Calculated properties

With DFT-HSE06, we obtain for the point defect Fe_Si in α-quartz silicon(IV) oxide [P3₂21, No. 154] (charge 0, spin 2, about C2 symmetry, nucleus: Si with 4 O at 1.61 to 1.62 Å, 3.13 Å from the atom with the most spin, mean of 2 alike) (remark: the isotropic part lacks core polarization) a weakest principal silicon-29 hyperfine coupling of -5.20 MHz, a ²⁹Si A-tensor principal component of second-largest magnitude of -5.48 MHz and a ²⁹Si HF tensor principal value A_ii (largest in magnitude) of -8.00 MHz.